RhTa$_{8}$ (space group R$\bar{3}$) | r²SCAN | net moment: 0.00 μB/atom
chalcopyrite CuGaS$_{2}$ (space group I$\bar{4}$2d) | HSE06 | net moment: 0.00 μB/atom
AsInTe$_{3}$ (space group P2$_{1}$/m) | HSE06 | net moment: 0.00 μB/atom
Ga2Te5 (space group I4/m) | r2SCAN+rVV10 | net moment: 0.00 μB/atom
InNa$_{5}$S$_{4}$ (space group P2$_{1}$/m) | r²SCAN | net moment: 0.00 μB/atom
CaGa$_{2}$O$_{7}$Sb$_{2}$ (space group R32) | r²SCAN | net moment: 0.00 μB/atom
BiO$_{7}$Y$_{3}$ (space group Cmcm) | r²SCAN | net moment: 0.00 μB/atom
ordered Ga$_{0.125}$Al$_{0.875}$N (space group Cm) | r²SCAN | net moment: 0.00 μB/atom
Au$_{6}$SnZn$_{8}$ (space group R$\bar{3}$) | r²SCAN | net moment: 0.00 μB/atom
Ag$_{2}$BGaSe$_{4}$ (space group I$\bar{4}$) | r2SCAN+rVV10 | net moment: 0.00 μB/atom
CrSe$_{8}$Zr$_{3}$ (space group R$\bar{3}$m) | r2SCAN+rVV10 (remark: the magnetic order is undecided) | net moment: 0.00 μB/atom
AlO$_{6}$Sc$_{3}$ (space group R$\bar{3}$) | r2SCAN+rVV10 | net moment: 0.00 μB/atom
As$_{2}$FeSc$_{6}$ (space group P$\bar{6}$2m) | PBEsol | net moment: 0.00 μB/atom
Ba$_{7}$CaO$_{48}$W$_{16}$ (space group C2/m) | r2SCAN+U (remark: the magnetic order is undecided) | net moment: 0.22 μB/atom
BiCTi$_{3}$ (space group Cmcm) | r2SCAN+rVV10 | net moment: 0.00 μB/atom
HfPd$_{2}$ (space group I4/mmm) | r²SCAN | net moment: 0.00 μB/atom
CoO$_{8}$P$_{2}$SrZn (space group P$\bar{1}$) | r2SCAN+U | net moment: 0.00 μB/atom
CaAcAl (space group P63/mmc) | r²SCAN | net moment: 0.00 μB/atom
Ga$_{2}$MoTi$_{3}$ (space group P$\bar{3}$m1) | r²SCAN | net moment: 0.00 μB/atom
Fe$_{4}$H$_{4}$Li$_{12}$NO$_{32}$P$_{7}$ (space group P1) | r2SCAN+U | net moment: 0.00 μB/atom
Ti8GeO3(CO3)15 (space group P1) | r2SCANh | net moment: 0.00 μB/atom
MoO$_{2}$V (space group Pc) | r2SCAN+U | net moment: 0.00 μB/atom
Dy$_{2}$Nb$_{3}$Si$_{4}$ (space group P2$_{1}$/c) | r²SCAN (remark: 4f moments left out) | net moment: 0.00 μB/atom
AlI$_{3}$Rb (space group P2$_{1}$/c) | r2SCAN+rVV10 | net moment: 0.00 μB/atom
CaO$_{3}$Si (space group P2$_{1}$/c) | r²SCAN | net moment: 0.00 μB/atom
CrB-type HfAl (space group Cmcm) | r2SCAN+rVV10 | net moment: 0.00 μB/atom
Sr16Sc7GaW8O48 (space group P-1) | r2SCAN+U (remark: the magnetic order is undecided) | net moment: 0.10 μB/atom
Bi2Ir2O7 (space group Fd-3m) | r2SCAN+rVV10 | net moment: 0.00 μB/atom
SrMg5Si2 (space group Immm) | r2SCAN+rVV10 | net moment: 0.00 μB/atom
V72Ge23AsN24 (space group Fmm2) | r²SCAN (remark: the magnetic order is undecided) | net moment: 0.01 μB/atom
Ca$_{3}$GaGe$_{3}$ (space group Imm2) | r²SCAN | net moment: 0.00 μB/atom
CuSbSe (space group Pmn21) | r²SCAN | net moment: 0.00 μB/atom